Simulation summary

When Ge on Al's site next to interstitial N in wurtzite AlN [P63mc] (charge +1, spin 1/2, about Cs symmetry, nucleus: N with 1 N at 1.34 Å and 3 Al at 1.85 to 2.22 Å, part of the defect, 1.34 Å from the atom with the most spin) is calculated with DD-PBE0 on HSE06 geometries, the isotropic ¹⁴N hyperfine coupling a is 4.72 MHz, the axial ¹⁴N hyperfine coupling b (A∥ = a + 2b) is 16.1 MHz, the quadrupole coupling eQVzz/h of ¹⁴N is -4.81 MHz and the net spin on the atom (in its Voronoi cell) is 0.261 electrons.
When a Zn–Zn defect pair (ZnGa–ZnGa) in wurtzite gallium(III) nitride [P6_3mc, no. 186] (charge -1, spin 1/2, about Cs symmetry, nucleus: N with 2 Ga at 1.92 to 1.93 Å and 2 Zn at 2.06 to 2.07 Å, with the most spin) is calculated with r²SCAN on HSE06 geometries (remark: in a test radical the isotropic part was over 25% off the all-electron value), the isotropic ¹⁴N hyperfine coupling a is 29.4 MHz and the axial ¹⁴N hyperfine coupling b (A∥ = a + 2b) is 21.6 MHz.
When a Co-for-B substitution (CoB) in c-boron nitride (charge 0, spin 1, about Cs symmetry, nucleus: N with 3 B at 1.51 to 1.55 Å and 1 Co at 1.77 Å, 1.77 Å from the atom with the most spin) is calculated with PBEsol on HSE06 geometries, the isotropic ¹⁴N hyperfine coupling a is 1.36 MHz, the axial ¹⁴N hyperfine coupling b (A∥ = a + 2b) is -1.52 MHz and the net spin on the atom (in its Voronoi cell) is 0.073 electrons.